Computed values

one CO molecule on free-standing monolayer h-BN with a triangular nine-atom hole (six B and three N) whose 9 rim atoms each carry one H, in its well within the opening
functional: r2SCAN+rVV10
shortest interatomic distance between the molecule's carbon and the sheet's boron: 3.52 Å
O-C bond length in the molecule: 1.134 Å
aperture expansion (mean in-plane nearest-neighbor displacement away from the guest): 0.00 Å
maximum displacement of the membrane atoms: 0.08 Å
total spin magnetic moment: 0.00 Bohr magnetons